Calculated properties

According to MACE-MPA-0 (machine-learned potential), ZrCuGa [P-6m2] has an elastic constant C44 of 64.30 GPa, a Poisson's ratio (Hill average) of 0.257, a longitudinal speed of sound in a polycrystal of 4.970 km/s, a transverse speed of sound in a polycrystal of 2.844 km/s and an elastic Debye temperature of 368.4 K.
At the SOGGA level, the (100) surface of SrCuSeF [P4/nmm] (8.0 Å film) shows an electron affinity of 2.60 eV.
At the HSE06 hybrid DFT level, Au3Sn3BiSb2 [P1] shows a density of states within about 0.4 eV of the Fermi level of 0.354 states/eV per atom.
According to SG4, a (001)-oriented surface of PtNiZn3 [C2/c] (4.3 Å thick) has a work function of 4.53 eV.
According to r2SCAN meta-GGA, a neutral N vacancy (site 5 of 8) in Ti3Mo4RuN8 [Cm] (simulation box of 32 atoms) has a mean outward shift of the defect site's first shell of neighbours of 0.031 Å and a largest shift of a host atom of 0.088 Å.
According to mBEEF, HfNb2TiO8 [Pm] has a density of states within about 0.4 eV of the Fermi level of 0.237 states/eV per atom.
According to HSE06 hybrid DFT, a (100)-oriented surface of BaScP [P4/nmm] (10.5 Å thick) has a work function of 2.90 eV.
At the DFT (PBEsol) level, the (11-20) surface of Zr2AlC [R-3m] (6.6 Å film) shows a work function of 3.14 eV.
According to r2SCAN meta-GGA, Te substituting for S in PtSbS [P213] (1 in every 8 substituted) has a lattice constant a of 6.295 Å, a mean distance from the doped site to its 4 nearest neighbours of 2.700 Å and a change in volume per atom of 2.539 %.
According to HSE06 hybrid DFT, a (11-20)-oriented surface of Cd3Zn2SSe4 [R3m] (8.3 Å thick) has a calculated smallest direct gap of 2.473 eV.
At the r2SCAN meta-GGA level, CdSe [P42/mnm] shows a median energy of the optical transitions of 5.180 eV.
At the BEEF-vdW level, a (100)-oriented surface of Ag7Cu2 [C2/m] (8.6 Å thick) (remark: doubtful: it includes the strain energy of another functional's geometry) shows a surface energy of 1.00 J/m².